Simulation summary

## tetragonal YSbOS₂ (P4/nmm)
MACE-MPA-0+D3(BJ) (machine-learned potential) results
energy of formation: -1.8 eV/atom